compound; space group; case; theory; remark; result
trigonal AuNiPdSn2; P3m1; antimony at the tin position (Sb(Sn)) (next to 3 Ni and 3 Pd), substituted fraction x = 1/12; PBEsol; -; density of states within about 0.4 eV of the Fermi level 0.388 states/eV per atom
trigonal Co2Fe3Ni (11-20); P3m1; thickness t = 7.3 Å; HISS; "not the ground state; doubtful: it includes the strain energy of another functional's geometry"; surface energy 1.04 J/m2
monoclinic Au2La8Pt (110); C2/m; thickness t = 5.0 Å; HSE06; -; work function 2.65 eV
rhombohedral FeLa2O6Pd (11-20); R-3; thickness t = 8.5 Å; r2SCAN+rVV10; not the ground state; ionization energy 5.33 eV
layered LiRhO2; R-3m; (11-20) surface, 4.6 Å film; HSE06; doubtful: the run may have ended in a false, metastable or unconverged electronic or spin state; electron affinity 4.56 eV
monoclinic BaRb2Se4Sn2 (010); C2/m; thickness t = 8.5 Å; HSE06; -; computed smallest direct gap 1.915 eV
tetragonal BaO8SrW2 (100); I-4m2; thickness t = 11.8 Å; HSE06; -; surface energy 0.27 J/m2
tetragonal LaRh4Sn6; I-42m; lead at the tin position (Pb(Sn)) (site 1 of 2), substituted fraction x = 1/18; r2SCAN+SOC; -; density of states within about 0.4 eV of the Fermi level 0.405 states/eV per atom